Simulation summary

Within GGA-PBEsol, an isolated sheet of Sb₂SeTe₂ (with +0.75% equibiaxial strain applied in the sheet plane) (remark: doubtful) is found to have an EA of 4.79 eV.

A neutral vacancy on the hafnium sublattice in HfNbS₄ (P3̄m1) (24 atoms per supercell, pure elements as reference) was studied in LDA (remark: doubtful: it includes the strain energy of another functional's geometry), where its E_f equals 8.87 eV.

cubic gallium arsenide was studied in SCAN (remark: doubtful: it includes the strain energy of another functional's geometry), where its formation energy per atom equals -0.38 eV atom⁻¹. When GaAs (F-43m) is measured, the formation enthalpy is -74.1 kJ/mol (zincblende, 298.15 K).

Ti2CN (R-3m) was studied in GGA-PBE, where its density of states within about 0.4 eV of the Fermi energy equals 0.324 states/eV per atom.

A neutral vacancy on the oxygen sublattice in chromium(III) oxychloride (CrOCl) (Pmmn) (24-atom simulation cell) was studied in r2SCAN+rVV10, where its average nearest-neighbor outward relaxation at the defect site equals -0.008 Å and its maximum atomic displacement in the host lattice equals 0.060 Å.

The (110) face of clinocervantite (antimony tetroxide) (film thickness 7.9 Å) was studied in rSCAN (remark: doubtful: it includes the strain energy of another functional's geometry), where its surface energy equals 1.30 J/m^2.

The (100) surface of LaBC (I4mm) (8.0 Å film) was studied in r2SCAN+SOC (remark: doubtful: it includes the strain energy of another functional's geometry), where its surface energy equals 0.84 J/m^2.

ScAl3 (P4/mmm) (under -1.5% of biaxial strain in the (001) plane) was studied in GGA-PBE, where its unit-cell parameter a equals 4.044 Å and its unit-cell parameter c equals 4.132 Å.